First-principles data

compound & case & method & remark & gallium-69 hyperfine parameter along the principal axis of weakest coupling [MHz] & intermediate-magnitude principal value of the ⁶⁹Ga hyperfine tensor [MHz] & principal value of A(⁶⁹Ga) with the greatest magnitude [MHz] \\
\hline
monoclinic gallium sesquioxide & Si$_{\mathrm{Ga}}$–Mg$_{\mathrm{Ga}}$, charge +1, spin 1/2, on the Ga site with 4 O at a mean 1.84 Å and the Ga site with 6 O at a mean 2.00 Å, about C1 symmetry, nucleus: Ga with 4 O at 1.82 to 1.86 Å, 3.27 Å from the atom with the most spin & HSE06 & the isotropic part lacks core polarization & -3.70 & -4.72 & -5.03 \\